First-principles data

crystal, system, method, remark, result
crystalline germanium (Fd-3m) with 2.0×10²⁰ cm⁻³ of aluminum impurities occupying 0.463% of the lattice sites, "periodic dopants in charge state q = 0, undoped lattice parameters from r2SCAN, w/o SOC, CB edge taken as Ec(L)", TASK on r2SCAN geometries, not checked against measurements, "Γ-valley offset from the conduction band edge in the undoped material -0.077 eV; shift of the Γ-point conduction band valley relative to EC after doping 0.013 eV; energy separation of the Δ valley at 0.81 ΓX from the conduction band edge in the undoped material 0.439 eV; shift in CB valley position relative to EC after doping, at 0.81 of the distance from the zone center to X -0.010 eV"
crystalline germanium (Fd-3m) with 3.4×10²⁰ cm⁻³ of phosphorus impurities occupying 0.781% of the lattice sites, "periodic dopants in charge state q = 0, undoped lattice parameters from r2SCAN, w/o SOC, CB edge taken as Ec(L)", TASK on r2SCAN geometries, not checked against measurements, "Γ-valley offset from the conduction band edge in the undoped material -0.077 eV; shift of the Γ-point conduction band valley relative to EC after doping -0.011 eV; energy separation of the Δ valley at 0.81 ΓX from the conduction band edge in the undoped material 0.439 eV; shift in CB valley position relative to EC after doping, at 0.81 of the distance from the zone center to X -0.006 eV"
"Tl-substituted Ge (Fd-3m, dopant site fraction 3.12%, dopant density 1.4×10²¹ cm⁻³)", "periodic dopants in charge state q = 0, undoped lattice parameters from r2SCAN, w/o SOC, CB edge taken as Ec(L)", LAK on r2SCAN geometries, not checked against measurements, "Γ-valley offset from the conduction band edge in the undoped material 0.032 eV; shift of the Γ-point conduction band valley relative to EC after doping -0.020 eV; energy separation of the Δ valley at 0.81 ΓX from the conduction band edge in the undoped material 0.301 eV; shift in CB valley position relative to EC after doping, at 0.81 of the distance from the zone center to X 0.007 eV"
crystalline germanium (Fd-3m) with 6.8×10²⁰ cm⁻³ of tin impurities occupying 1.56% of the lattice sites, "periodic dopants in charge state q = 0, undoped lattice parameters from r2SCAN, w/o SOC, CB edge taken as Ec(L)", DFT-r2SCAN, not checked against measurements, "Γ-valley offset from the conduction band edge in the undoped material -0.062 eV; shift of the Γ-point conduction band valley relative to EC after doping 0.015 eV; energy separation of the Δ valley at 0.81 ΓX from the conduction band edge in the undoped material 0.346 eV; shift in CB valley position relative to EC after doping, at 0.81 of the distance from the zone center to X -0.018 eV"
Ge (Fd-3m) with Bi on 1.56% of the Ge sites (6.8×10²⁰ cm⁻³), "periodic array of neutral dopants, at the undoped r2SCAN lattice, no spin-orbit coupling, conduction band edge taken at L", DFT-r2SCAN, not checked against measurements, "Γ-valley offset from the conduction band edge in the undoped material -0.062 eV; shift of the Γ-point conduction band valley relative to EC after doping 0.019 eV; energy separation of the Δ valley at 0.81 ΓX from the conduction band edge in the undoped material 0.346 eV; shift in CB valley position relative to EC after doping, at 0.81 of the distance from the zone center to X -0.006 eV"
crystalline germanium (Fd-3m) with 2.0×10²⁰ cm⁻³ of tin impurities occupying 0.463% of the lattice sites, "periodic dopants in charge state q = 0, undoped lattice parameters from r2SCAN, w/o SOC, CB edge taken as Ec(L)", LAK on r2SCAN geometries, not checked against measurements, "Γ-valley offset from the conduction band edge in the undoped material 0.032 eV; shift of the Γ-point conduction band valley relative to EC after doping 0.000 eV; energy separation of the Δ valley at 0.81 ΓX from the conduction band edge in the undoped material 0.301 eV; shift in CB valley position relative to EC after doping, at 0.81 of the distance from the zone center to X -0.006 eV"
Ge (Fd-3m) with Sb on 1.85% of the Ge sites (8.1×10²⁰ cm⁻³), "periodic array of neutral dopants, at the undoped r2SCAN lattice, no spin-orbit coupling, conduction band edge taken at L", LAK on r2SCAN geometries, not checked against measurements, "Γ-valley offset from the conduction band edge in the undoped material 0.032 eV; shift of the Γ-point conduction band valley relative to EC after doping 0.017 eV; energy separation of the Δ valley at 0.81 ΓX from the conduction band edge in the undoped material 0.300 eV; shift in CB valley position relative to EC after doping, at 0.81 of the distance from the zone center to X -0.014 eV"
crystalline germanium (Fd-3m) with 8.1×10²⁰ cm⁻³ of nitrogen impurities occupying 1.85% of the lattice sites, "periodic dopants in charge state q = 0, undoped lattice parameters from r2SCAN, w/o SOC, CB edge taken as Ec(L)", HSE06 on r2SCAN geometries, not checked against measurements; its carriers are neither clearly free nor bound, Γ-valley offset from the conduction band edge in the undoped material -0.035 eV; energy separation of the Δ valley at 0.81 ΓX from the conduction band edge in the undoped material 0.318 eV
"Si-substituted Ge (Fd-3m, dopant site fraction 3.12%, dopant density 1.4×10²¹ cm⁻³)", "periodic dopants in charge state q = 0, undoped lattice parameters from r2SCAN, w/o SOC, CB edge taken as Ec(L)", TASK on r2SCAN geometries, not checked against measurements, "Γ-valley offset from the conduction band edge in the undoped material -0.077 eV; shift of the Γ-point conduction band valley relative to EC after doping 0.049 eV; energy separation of the Δ valley at 0.81 ΓX from the conduction band edge in the undoped material 0.439 eV; shift in CB valley position relative to EC after doping, at 0.81 of the distance from the zone center to X -0.037 eV"
Ge (Fd-3m) with Si on 0.781% of the Ge sites (3.4×10²⁰ cm⁻³), "periodic array of neutral dopants, at the undoped r2SCAN lattice, no spin-orbit coupling, conduction band edge taken at L", HSE06 on r2SCAN geometries, not checked against measurements, "Γ-valley offset from the conduction band edge in the undoped material -0.041 eV; shift of the Γ-point conduction band valley relative to EC after doping 0.009 eV; energy separation of the Δ valley at 0.81 ΓX from the conduction band edge in the undoped material 0.322 eV; shift in CB valley position relative to EC after doping, at 0.81 of the distance from the zone center to X -0.006 eV"